DFT results

With r2SCAN+rVV10, we obtain for Rb5LiC36F6 (space group Pm) a D_calc of 2.83 g/cc, an energy above the convex hull of competing phases of 36 meV atom⁻¹ and a cohesive energy per atom of 6.72 eV per atom. Calculations on Hf3PdAu2Al3 (space group R3m) (without spin polarization) with r2SCAN yield a D_calc of 10.85 g/cc, a cohesive energy per atom of 5.13 eV per atom and a DOS(E_F) of 0.55 per eV per atom.